hafnon (hafnium silicate), N–F complex (N_O–F_O), energetically preferred configuration in each charge state by DD-r2SCAN (remark: not checked against measurements) => lowest eigenvalue of the elastic dipole tensor in charge state 0 (positive for lattice expansion) 1.6 eV, intermediate principal elastic dipole component, charge 0 (sign convention: positive = expansive) 2.7 eV, largest principal value of the elastic dipole tensor in charge state 0 (positive for lattice expansion) 9.8 eV
surface-hydroxylated m-HfO2(-111) (2.3 OH_t and 2.3 OH_br per nm²), Al atom (in AlClHO; bonded to O and Cl, and to 2 O of the surface) of the adsorbed product of the step O-AlMeCl* + H2O → O-AlCl(OH)* + CH4 (earlier: AlMe2Cl monomer binds at O-H and loses Me as CH4), θ = 0.76 nm⁻² by r2SCAN on r2SCAN+rVV10 geometries (remark: the product may have lower forms) => initial-state Bader charge of Al (no core hole) 2.46 e, Q_Bader of Al (final state, incl. core-hole charge) 2.86 e, screening electrons gained by the adsorbate with the core hole (Bader count, which overstates charge transfer) 0.31
ZnO with 4.17% cation-site Co doping in the layered-hexagonal (h-BN-type) phase, layers held planar, cell and ions relaxed to zero stress, single Zn46Co2O48 SQS cell by r2SCAN+rVV10 (remark: not checked against measurements; a structure has almost no gap, so the k-mesh may be too coarse) => total energy relative to the wurtzite structure 107.9 meV per formula unit
amorphous In-Ga-Zn oxide (In:Ga:Zn = 1:3:2), O atom (bonded to 2 In and 2 Ga; 2.86 Å from the defect) at interstitial H (charge +1; as a hydroxyl; nearest metals Ga at 2.5 Å, Ga at 2.5 Å, Ga at 3.3 Å, Zn at 3.4 Å and Ga at 3.5 Å) by r2SCAN meta-GGA (remark: such values missed their lab check; a learned potential made the glass) => ¹⁷O C_Q -1.78 MHz, asymmetry parameter η of the electric field gradient tensor 0.67
HF2⁻-mediated Ge–O bond scission in the GeO2 model cluster Ge(OH)3-OGe(OH)3 in water, no further explicit waters, etchant at 1 mol/L, associative path by ωB97M-V/C-PCM//B3LYP-D4 (remark: this method missed its lab check; the vibrations don't confirm a saddle; with so few waters the barrier may be far off) => Gibbs energy of activation at 25 °C taken as the largest increase from the reactants or any preceding minimum 34.1 kJ/mol, log10 of the Eyring rate constant per bond (s⁻¹) at 25 °C and 1 M etchant 6.8
ditantalum silicide (Ta2Si) [#140], freestanding [110]-oriented nanowire, 0.84 nm in diameter,, Ta20Si10 per period, 30 atoms in total by r2SCAN meta-GGA => fractional coordination loss 1 − ⟨Z⟩/Z_bulk of the ideal cut (neighbors within 3.16 Å) 30 %, proportion of under-coordinated atoms in the unrelaxed, as-cut geometry 83 %
cobalt (Co) [#194], under uniaxial tension along [2-1-13], all other stress components relaxed by GGA-PBEsol (remark: past the first instability in PBEsol) => volume strain εV in tension at ε = 8.8% 3.8 %, volume strain εV in tension at ε = 10% 4.2 %, volume strain εV in tension at ε = 10.6% 4.3 %, volume strain εV in tension at ε = 11.2% 4.4 %, volume strain εV in tension at ε = 11.9% 4.5 %, volume strain εV in tension at ε = 12.5% 4.4 %
bilayer of GaSe-type Ga2SSe (S-Ga-Ga-Se from the bottom) in AbbA CaaC stacking, bottom-up stacking notation, uppercase anions by rev-vdW-DF2 with spin-orbit coupling (remark: not checked against measurements) => valence band maximum with respect to the top-side vacuum level, at 0.17 of the Γ→K distance -5.605 eV, contribution of layer 1 from the bottom to the valence band maximum 67 %, contribution of layer 2 from the bottom to the valence band maximum 33 %, CBM energy at the Γ point referenced to the top-surface vacuum level -4.049 eV, share of the CBM partial charge density in layer 1 from the bottom 25 %, share of the CBM partial charge density in layer 2 from the bottom 75 %
amorphous indium gallium zinc oxide with an atomic ratio of In:Ga:Zn = 4:1:1, hydroxyl's O at interstitial H (charge -1; with two electrons trapped on metals) by HSE06 on r2SCAN geometries (remark: such values missed their lab check; a learned potential made the glass; some sites may ionize in a larger cell; some sites aren't minima in HSE06; most sites include a lasting rearrangement of the glass; most sites are probably less stable than at charge +1) => average absolute ¹⁷O quadrupole coupling constant C_Q for 30 sites 5.51 MHz, minimum magnitude of the ¹⁷O quadrupolar coupling constant C_Q over 30 sites 2.78 MHz, greatest magnitude of C_Q = e²qQ/h for ¹⁷O among 30 sites 7.40 MHz, ¹⁷O C_Q magnitude std. dev. (1σ, 30 sites) 1.18 MHz, mean magnitude of the nuclear quadrupole coupling constant C_Q of ¹⁷O over the 7 sites bonded to 2 In 5.35 MHz, mean absolute nuclear quadrupole coupling constant C_Q of oxygen-17 across the 7 sites bonded to 2 indium and 1 zinc neighbours 5.16 MHz
Ga3AlP4 [P-43m], vanadium (V, which isn't a vacancy) on Ga's site, an ordered alloy by DD-RSH-CAM (remark: this method missed its lab check on levels) => zero-phonon line for hole capture in charge state -1 1.65 eV, Franck–Condon relaxation energy on hole trapping by the -1 charge state 0.22 eV, mean phonon energy ħω for hole capture at q = -1 35 meV, Huang–Rhys factor (lower bound) for hole capture in the -1 charge state 6.4, classical nonradiative hole-trapping barrier (defect charge -1 before capture) 2.28 eV, emission peak energy for radiative hole capture in charge state -1 1.43 eV
tungstenite (tungsten disulfide) [#194], N–C complex (N_S–C_S), 2H, expt. lattice, q = -1, defect point group C_3v by HSE06 hybrid DFT => C–N bond length at the defect 1.611 Å
reaction 22/5 Ti5Si3(s) + Si2Cl6(g) → 19/5 Ti5Si4(s) + 3 TiCl2(s) by RPBE//rev-vdW-DF2 (remark: not checked against measurements) => reaction energy from total electronic energies -2.83 eV, ΔrG at 200 °C, pi = 1 bar for every gas -1.30 eV, ΔrG at 300 °C, pi = 1 bar for every gas -1.00 eV, ΔrG at 400 °C, pi = 1 bar for every gas -0.70 eV
amorphous indium gallium zinc oxide with an atomic ratio of In:Ga:Zn = 5:1:6, O atom (bonded to 1 In, 1 Ga and 2 Zn at 1.86 to 2.24 Å), undefected host, quenched structure no. 5 by r2SCAN with semicore states (remark: such values missed their lab check; a learned potential made the glass) => ¹⁷O C_Q -3.90 MHz
amorphous indium gallium zinc oxide with an atomic ratio of In:Ga:Zn = 2:3:1, O atom (bonded to 1 In and 2 Ga at 1.82 to 2.38 Å), undefected host, quenched structure no. 4 by r2SCAN with semicore states (remark: such values missed their lab check; a learned potential made the glass) => ¹⁷O C_Q 5.43 MHz
amorphous SiO2 with 2.1 OSiMe3 and 2.1 OH per nm², surface C atom (bonded to 3 H, and to O of the adsorbate; 0.1 Å above the adsorbate-free surface's top heavy atom) beside reacted atomic O (turned into CH3O (with CH3 from the slab, on Si)), coverage 0.69 per nm² by r2SCAN ΔSCF on r2SCAN+rVV10 geometries (remark: its lab check passed, but had no case like this; one small patch, and a learned potential made the glass; the surface is metastable, as it has a lower form; other products may be lower) => binding energy Eb of the carbon 1s level with respect to the vacuum level of the surface without adsorbates (calibrated to one measured line) 291.28 eV
P-site-doped AlP (F-43m) with 7.6×10²⁰ Se atoms per cm³ (3.12% of that sublattice), neutral dopants in a periodic supercell, undoped r2SCAN lattice parameters, without SOC by r2SCAN meta-GGA (remark: not checked against measurements) => EF − EC (rigid-band approximation, undoped host at the same electron concentration) 0.352 eV, D(EF) for rigid bands of the pure host at matched electron density 3.8e+21 per eV per cm³
a-GaZnO (Ga:Zn = 1:5), nearest metal to an H on metal at an O vacancy holding one H (charge -1; with two electrons trapped on metals) by HSE06 ΔSCF on r2SCAN geometries (remark: not checked against measurements; a learned potential made the glass; some sites may ionize in a larger cell; some sites aren't minima in HSE06; most sites are probably less stable than at charge +1) => Zn 2p binding energy shift scatter (1σ, 19 sites where the selected atom is Zn) 0.31 eV
3-layer stack of α-In2Se3 (fourfold side down) in AbBcA CaAbC BcCaB stacking, bottom-up stacking notation, uppercase anions by optB86b-vdW (remark: not checked against measurements; rough, as the gap is nearly or fully closed; sensitive to the choice of valence shells) => distance between neighboring atomic planes at the interface of layers 1 and 2 from the bottom 3.034 Å, distance between neighboring atomic planes at the interface of layers 2 and 3 from the bottom 3.033 Å
the reaction Ru(dmpd)2* + O* → Ru(CH3C(CH)CHC(CH2)CH3)(dmpd)* + OH* on Ru(10-15) precovered with 5.9 O per nm², 1.69 nm² cell, dmpd: 2,4-dimethylpentadienyl by harmonic transition-state theory on rev-vdW-DF2 (remark: this method missed its lab check on clean surfaces' barriers; the layer rearranges into a higher form than its reference, and a lower one may exist; the search may have missed a lower arrangement of the layer; may be too fast, as any rise to the separated fragments isn't counted) => log10 of the forward rate constant in site⁻¹ s⁻¹ at 200 °C and unit coverages -3.4, log10 of the forward rate constant in site⁻¹ s⁻¹ at 300 °C and unit coverages -0.5, log10 of the forward rate constant in site⁻¹ s⁻¹ at 400 °C and unit coverages 1.5
monoclinic (P21/c) Hf0.5Zr0.5O2, clamped to the polar phase's (101) plane at +3% biaxial strain, in its own lowest orientation, one quasi-random Hf16Zr16O64 cell by r2SCAN+rVV10 (remark: not checked against measurements) => total energy difference with respect to the Pca2_1 ferroelectric film -54.6 meV per formula unit
SiH3Cl* dissociating to SiH2Cl* + H* on Co/Si-terminated CoSi(100) at 0.6 iPr-dad/nm², 1.56 nm² cell, iPr-dad: 1,4-diisopropyl-1,4-diazabutadiene by optB88-vdW//rev-vdW-DF2 (remark: the same calculation in rev-vdW-DF2 missed its lab check on clean surfaces' barriers; it may split as it lands) => reaction barrier measured from the adsorbed reactant 0.37 eV
amorphous MgAl2O4, one H2O molecule, at one cell's bottleneck, centred 1.65 Å from the nearest atom of the undisturbed glass, closest contact H to O 1.27 Å by transition-state theory on r2SCAN+rVV10 (remark: not checked against measurements; a learned potential made the glass; bonds of the glass change; for the intact gas, which may also react with the glass; the gas reacts beyond the saddle; uncertain by an order of magnitude or more; a real film may be far more permeable) => log10 of that cell's dilute-gas permeability in mol/(m s Pa) at 25 °C -50.3, log10 of that cell's dilute-gas permeability in mol/(m s Pa) at 200 °C -37.9, log10 of that cell's dilute-gas permeability in mol/(m s Pa) at 400 °C -31.6
the gas-phase oxidative addition Ir(acac)(CO)2 + HBr → IrH(acac)Br(CO)2, acac: acetylacetonate by transition-state theory with Eckart tunneling on PW6B95-D3(BJ)//ωB97X-D3(BJ) (remark: the same calculation in ωB97M-V missed its lab check on rates; may be far slower at low pressure) => log10(k∞/cm³ molecule⁻¹ s⁻¹) at 100 °C -20.9, log10(k∞/cm³ molecule⁻¹ s⁻¹) at 200 °C -19.3, log10(k∞/cm³ molecule⁻¹ s⁻¹) at 300 °C -18.2, log10(k∞/cm³ molecule⁻¹ s⁻¹) at 400 °C -17.5
CuPd [#221], decohesion between adjacent (111) planes, cleaved between atomic layers 0.86 Å apart, one surface Cu-terminated and the other Pd-terminated by r2SCAN meta-GGA => rigid-body separation energy E_sep at a crack opening of 1.4 Å 2.600 J/m2, rigid-body separation energy E_sep at a crack opening of 1.9 Å 3.221 J/m2, rigid-body separation energy E_sep at a crack opening of 2.6 Å 3.679 J/m2, rigid-body separation energy E_sep at a crack opening of 3.6 Å 3.903 J/m2, energy per unit area to pull the two halves far apart without relaxation 3.968 J/m2
1,5-cyclooctadiene* → cyclo[CCH2CH2CHCHCH2CH2CH]* + H* over Ir(100), cod: 1,5-cyclooctadiene by optB88-vdW//rev-vdW-DF2 (remark: the same calculation in rev-vdW-DF2 missed its lab check) => reaction barrier measured from the adsorbed reactant 0.60 eV, saddle-point energy with respect to the gaseous reactant -2.12 eV
amorphous silicon oxycarbide with 9% C and no H (modelled as Si42C10O64), reaction Si-O + H2S → Si-SH + H-O of one molecule with one Si-O bond, at one 1.68 Å bond picked for a low transition state, with the attacked Si bonded to 3 O and 1 C, and the leaving O to 2 Si at an angle of 125° to the bond by r2SCAN on r2SCAN+rVV10 geometries (remark: the same calculation in r2SCAN+rVV10 missed its lab check on reaction energies; the glass is a bond-switching model) => reaction energy relative to the gas-phase molecule and the pristine glass (negative = exothermic) -0.46 eV
the reaction SiCl4* → SiCl3* + Cl* on Si-terminated C54-TiSi2(111) precovered with 3.3 (Cp) per nm², 1.82 nm² cell by rev-vdW-DF2 (remark: this method missed its lab check on clean surfaces' barriers; the clean surface's cell may differ in width) => change in transition-state energy from the clean surface, with both energies relative to the gas 0.43 eV
WF6 adsorbed on bare tetragonal SrTiO3(001), TiO2-ended, coverage 0.83 per nm², reacted: split into WOF5 (with O from the surface, on Ti) and F (on Sr and Ti), 1 W-F bond opened by rev-vdW-DF2//r2SCAN+rVV10 (remark: not checked against measurements; the real surface's reconstruction is left out; other products may be lower) => reactive adsorption energy from the gas (negative if exothermic) -2.55 eV
clean Pt(111), C atom (bonded to O and Mo; one of 3 alike) of intact adsorbed Mo(CO)6, θ = 0.94 nm⁻² by PBEsol ΔSCF on r2SCAN+rVV10 geometries (remark: its lab check passed, but had no case like this; at best metastable, as a reacted form is lower) => C 1s binding energy (referenced to the Fermi level, calibrated to one measured line) 285.82 eV
Ta-site Bi in amorphous Ta50Si20N30, averaged over the different sites by r2SCAN meta-GGA (remark: not checked against measurements; a learned potential made the glass; some hops end in hardly any well; some hops differ from the host atom's; only 2 sites gave a value; sites were chosen for an easy hop of the host's atom) => ΔEa vs Ta self-diffusion, vacancy hop (barrier difference − binding) -2.40 eV
MgZnO2 [Pmc21], C on O's site, an ordered alloy, on the 2a site with 2 Mg + 2 Zn neighbours at a mean 1.98 Å by DD-RSH-CAM (remark: an unsure finite-size correction; the host's gap may be too wide) => E(6+/4+) - E_VBM 1.97 eV, E_CBM - E(6+/4+) 3.76 eV
a-GaZnO (Ga:Zn = 5:1), Ga atom (bonded to 5 O; 3.93 Å from the defect) at an O vacancy (charge +2; the missing O was bonded to 3 Ga; nearest metals Ga at 1.8 Å, Ga at 2.4 Å, Ga at 2.6 Å, Ga at 2.9 Å and Ga at 3.3 Å) by r2SCAN meta-GGA (remark: not checked against measurements; a learned potential made the glass; includes a lasting rearrangement of the glass; without the cell's charged background, about 0.2 eV higher per unit of positive charge; with the core hole its sign may differ) => Ga 1s binding energy shift without final-state effects, relative to the Ga average in the defect-free film -0.14 eV, initial-state gallium 1s core-electron binding energy minus that of the same atom without the defect 0.14 eV